Computed values

AsSc₂Te(112̄0) surface [P6₃/mmc], 9.8 Å slab; PBEsol; surface formation energy: 1.2 J m⁻²